With r2SCAN, we obtain for K<sub>3</sub>BrCl<sub>2</sub>F<sub>6</sub> (space group C2/m) a ΔE<sub>f</sub> of -1.85 eV/atom.
With PET-OMAD-S (machine-learned potential), we obtain for ScInN<sub>2</sub> (space group R-3m) a ΔE<sub>f</sub> of -0.95 eV/atom.
Calculations on Hf3NbRu2Zn2 (space group I4mm) with PET-OMAD-S (machine-learned potential) yield a ΔE<sub>f</sub> of -0.33 eV/atom.
With LDA, we obtain for BaSrGe (space group F-43m) a ΔE<sub>f</sub> of -0.49 eV/atom.
Calculations on Sr<sub>3</sub>AlO (space group Pm-3m) with SevenNet-0 (machine-learned potential) yield a ΔE<sub>f</sub> of -1.19 eV/atom.
With r2SCAN, we obtain for MoV<sub>2</sub>TaC<sub>4</sub> (space group R3m) a ΔE<sub>f</sub> of -0.43 eV/atom.
Calculations on Y2SSe2 (space group Immm) with LDA yield a ΔE<sub>f</sub> of -2.02 eV/atom.
Calculations on L1₂-ordered Pt<sub>3</sub>Ag with r2SCAN+SOC yield a ΔE<sub>f</sub> of 0.03 eV/atom.
With HSE06, we obtain for Ba<sub>2</sub>TaSnO<sub>6</sub> (space group P4/mmm) a ΔE<sub>f</sub> of -2.59 eV/atom.
Calculations on TaW<sub>5</sub>Ti<sub>2</sub> (space group I4/mmm) with SCAN+rVV10 yield a ΔE<sub>f</sub> of -0.03 eV/atom.
Calculations on Sr2IrGaN (space group P4/mmm) with PBEsol yield a ΔE<sub>f</sub> of -0.51 eV/atom.
With PBEsol, we obtain for GaAl<sub>3</sub>N<sub>3</sub>As (space group Pm) a ΔE<sub>f</sub> of -0.71 eV/atom.
With PET-OMat-S (machine-learned potential), we obtain for Mo2NbRu2Cu (space group P4mm) a ΔE<sub>f</sub> of 0.09 eV/atom.
With HSE06, we obtain for CdAl<sub>4</sub>As<sub>4</sub>Te (space group R3m) (remark: doubtful: it includes the strain energy of another functional's geometry) a ΔE<sub>f</sub> of -0.56 eV/atom.
With r2SCAN, we obtain for Sc2In3AlN6 (space group C2/m) a ΔE<sub>f</sub> of -0.84 eV/atom.
With optPBE-vdW, we obtain for TiMo<sub>2</sub>AlC<sub>2</sub> (space group P6<sub>3</sub>/mmc) a ΔE<sub>f</sub> of -0.53 eV/atom.
Calculations on SrZr2Pt2 (space group I4/mmm) with PET-OMat-S (machine-learned potential) yield a ΔE<sub>f</sub> of -0.82 eV/atom.
Calculations on TaSi (space group P-6m2) with vdW-DF yield a ΔE<sub>f</sub> of -0.14 eV/atom.
With r2SCAN, we obtain for CsLi2VO4 (space group I-42m) a ΔE<sub>f</sub> of -2.33 eV/atom.
With r2SCAN, we obtain for Mg<sub>2</sub>La<sub>2</sub>Au<sub>2</sub>Si<sub>3</sub>Ge (space group C2) a ΔE<sub>f</sub> of -0.67 eV/atom.
With PBEsol, we obtain for Rb<sub>2</sub>SrSn<sub>2</sub>Se<sub>4</sub> (space group C2/m) a ΔE<sub>f</sub> of -1.06 eV/atom.
With PET-MAD-S 1.6 (machine-learned potential), we obtain for CdLuAsS (space group R3m) a ΔE<sub>f</sub> of -1.01 eV/atom.
Calculations on Ga3AlP2Sb2 (space group Cmm2) with rVV10+SOC yield a ΔE<sub>f</sub> of -0.24 eV/atom.
With optB88-vdW, we obtain for YMo2B6 (space group P6/mmm) (remark: doubtful: it includes the strain energy of another functional's geometry) a ΔE<sub>f</sub> of -0.42 eV/atom.